compound & space group & theory & remark & result \\
\hline
AlGaTe₃ & Cc, monoclinic & LMBJ & - & hole mass (harmonic mean over directions) 0.692 m_e \\
ZnScAlSSe3 & P1 & DFT-r2SCAN & doubtful & hole mass (harmonic mean over directions) 2.047 m_e \\
Zn₂Al₃GaO₈ & R3̄m, rhombohedral & r2SCAN+D4 & doubtful & hole mass (harmonic mean over directions) 0.914 m_e \\
RbAlSe₂ & R3̄m, rhombohedral & BEEF-vdW & - & hole mass (harmonic mean over directions) 0.585 m_e; shear modulus (Hill average) 22.54 GPa; Young's modulus (Hill average) 57.03 GPa; elastic constant C11 71.07 GPa; elastic constant C12 32.08 GPa \\
CaAg₂S₂ & P3̄m1, trigonal & DFT-PBEsol & - & hole mass (harmonic mean over directions) 0.359 m_e; shear modulus (Hill average) 30.36 GPa; Young's modulus (Hill average) 79.72 GPa; elastic constant C11 114.2 GPa; elastic constant C12 55.07 GPa \\
RbCaH2F & P4/mmm & DFT-r2SCAN & - & hole mass (harmonic mean over directions) 0.910 m_e \\
Sr3Se2Te & P-3m1 & DFT-PBEsol & - & hole mass (harmonic mean over directions) 0.420 m_e; shear modulus (Hill average) 26.48 GPa; Young's modulus (Hill average) 65.60 GPa; elastic constant C11 74.80 GPa; elastic constant C12 21.41 GPa \\
RbKAgRhH₆ & P3m1, trigonal & DFT-r2SCAN & doubtful & hole mass (harmonic mean over directions) 1.373 m_e \\